DFT results

Formula	Symmetry	Functional	Remark	Result
GeLaRh	I4₁md	DFT (PBEsol)	doubtful	ab-plane electron-phonon resistivity at 300 K 267.5 μΩ·cm; phonon-limited resistivity along the c axis at 300 K 172.8 μΩ·cm; electron-phonon interaction constant lambda 1.971; electron mean free path at 300 K 1.711 nm
Al₃Cu₄Hf	P4/mmm	hybrid DFT (HSE06)	doubtful: it includes the strain energy of another functional's geometry	E_form -0.23 eV/atom